{"compound": "Au", "space_group": "Im-3m", "method": "HSE12s", "density of states within about 0.2 eV of the Fermi energy [states/eV per atom]": 0.232, "mean Fermi velocity ⟨vF⟩ [10⁵ m/s]": 17.00}